HSE06 gives F_i in h-BN (remark: a lower state may be missing; a further charge may be stable; this method missed its lab check) a highest stable charge of 0.00 e and a lowest stable charge of -1 e.

HSE06 predicts that Mn_Ti in anatase (TiO2) (remark: this method missed its lab check) has a highest stable charge of 3 e and a lowest stable charge of -1 e.

DD-RSH-CAM gives Mo_Hf in ferroelectric orthorhombic HfO2 a highest stable charge of 2 e and a lowest stable charge of -4 e.

DD-RSH-CAM predicts that P_i in beta-MoSi2 (remark: a lower state may be missing; a further charge may be stable; this method missed its lab check) has a highest stable charge of 0.00 e and a lowest stable charge of -1 e.

DD-RSH-CAM predicts that Mo_i in indium aluminum nitride (InAl7N8) [#8] (chemically ordered alloy) (remark: a lower state may be missing; a further charge may be stable; a charge may not be stable; this method missed its lab check) has a highest stable charge of 5 e.

r2SCAN with HSE06 band edges predicts that Y on Ga's site in GaAl7N8 [Cm] (an ordered alloy) has a highest stable charge of 1 e and a lowest stable charge of 0.00 e.

HSE06 predicts that C_Y in cubic Y2O3 [#206] (Wyckoff position 24d, coordinated by 6 O at an average distance of 2.28 Å) (remark: this method missed its lab check) has a highest stable charge of 1 e.

DD-RSH-CAM gives B_As in CuAu-ordered AlGaAs2 [#115] (chemically ordered alloy) (remark: a further charge may be stable) a highest stable charge of 0.00 e and a lowest stable charge of -2 e.

r2SCAN with HSE06 band edges gives Na_Si in zinc blende SiC (remark: a further charge may be stable) a highest stable charge of 0.00 e.

r2SCAN with HSE06 band edges predicts that interstitial Al in WO3 [P21/c] (remark: a lower state may be missing; a further charge may be stable) has a highest stable charge of 3 e and a lowest stable charge of 0.00 e.

r2SCAN with HSE06 band edges predicts that Mg_i in diamond cubic Si (remark: a lower state may be missing; a further charge may be stable) has a highest stable charge of 2 e and a lowest stable charge of 0.00 e.

HSE06 gives Pd_i in rutile SnO2 [#136] (remark: a further charge may be stable; a lower state may be missing; this method missed its lab check) a highest stable charge of 4 e and a lowest stable charge of 0.00 e.

r2SCAN with HSE06 band edges gives Zn_Ti in cubic TiSrO3 [#221] (remark: a further charge may be stable) a highest stable charge of 0.00 e and a lowest stable charge of -2 e.

HSE06 predicts that Fe_i in zinc blende ZnSe [#216] (remark: a lower state may be missing; a further charge may be stable; this method missed its lab check) has a highest stable charge of 2 e and a lowest stable charge of 0.00 e.

r2SCAN with HSE06 band edges predicts that Mn_i in diamond (C) (remark: a lower state may be missing) has a highest stable charge of 1 e.

HSE06 gives Zr_Ge in cristobalite-like GeSe2 [#122] (remark: a further charge may be stable) a highest stable charge of 0.00 e and a lowest stable charge of -2 e.

DD-RSH-CAM predicts that Cu_i in Ge4Se3S [#2] (chemically ordered alloy) (remark: a lower state may be missing; this method missed its lab check) has a highest stable charge of 1 e and a lowest stable charge of 0.00 e.

HSE06 predicts that Bi_Mg in B1 MgO has a highest stable charge of 3 e and a lowest stable charge of -1 e.

HSE06 predicts that Si_Zn in inverse spinel SnZn2O4 [#91] (4c site, 4-fold coordinated by oxygen, average site–O distance 1.99 Å) (remark: a further charge may be stable) has a highest stable charge of 2 e and a lowest stable charge of 0.00 e.

HSE06 gives Cr_Nb in zeta-Nb2O5 (remark: this method missed its lab check) a highest stable charge of 1 e and a lowest stable charge of -2 e.

HSE06 predicts that Ir_Zr in polar orthorhombic ZrO2 (remark: a charge may not be stable; the carriers may be the host's own) has a highest stable charge of 3 e.

r2SCAN with HSE06 band edges predicts that Au_Si in beta-Si3N4 [#176] has a highest stable charge of 1 e and a lowest stable charge of -3 e.

HSE06 gives As_In in zinc blende InSb [#216] (remark: a charge may not be stable; a lower state may be missing; this method missed its lab check) a highest stable charge of 2 e.

DD-RSH-CAM gives Li on Be's site in wurtzite BeO [P63mc] (remark: a lower state may be missing; a further charge may be stable; this method missed its lab check) a highest stable charge of 1 e and a lowest stable charge of -1 e.

r2SCAN+rVV10 with HSE06 band edges gives B on Sn's site in α-SnO [P4/nmm] (remark: this method missed its lab check) a highest stable charge of 1 e and a lowest stable charge of 0.00 e.

HSE06 predicts that C_Sb in orthorhombic Sb2Se3 (4c site, 5-fold coordinated by selenium, average site–Se distance 2.84 Å) (remark: not checked against measurements) has a highest stable charge of 1 e and a lowest stable charge of -1 e.

r2SCAN with HSE06 band edges predicts that P_O in lead zirconium titanium oxide (Pb2ZrTiO6) [#160] (Wyckoff 9b, neighbors Zr ×1, Ti ×1, Pb ×1, avg. distance 2.19 Å) (remark: a further charge may be stable; this method missed its lab check) has a highest stable charge of 5 e and a lowest stable charge of -1 e.

HSE06 gives Cl_O in zircon-type HfSiO4 (remark: this method missed its lab check) a highest stable charge of 1 e and a lowest stable charge of -1 e.

dielectric-dependent range-separated hybrid r2SCAN predicts that free-standing GaSe monolayer with an Ti adatom has a highest stable charge of 2 e and a lowest stable charge of -1 e.

HSE06 predicts that Ni_i in 2H-WSe2 (remark: a lower state may be missing; a further charge may be stable; this method missed its lab check) has a highest stable charge of 1 e and a lowest stable charge of 0.00 e.

DD-RSH-CAM gives Sr on Ge's site in GeSi3 [P-4m2] (an ordered alloy) (remark: this method missed its lab check) a highest stable charge of 1 e.

HSE06 gives interstitial Cr in β-Ga2O3 [C2/m] (remark: a lower state may be missing; a further charge may be stable; this method missed its lab check) a highest stable charge of 4 e and a lowest stable charge of 0.00 e.